Calculated properties

According to revM06, K3SeO4H [P-43m] has a calculated electronic band gap of 5.6 eV. At the r²SCAN level, Ba4CuZn [P4/mmm] shows a 300 K lattice-scattering resistivity in the basal plane of 71.85 uOhm cm, an e-ph resistivity at room temperature (I ∥ c) of 74.47 uOhm cm, an e-ph coupling constant of 0.643 and a conduction-electron mean free path at room temperature of 3.196 nm.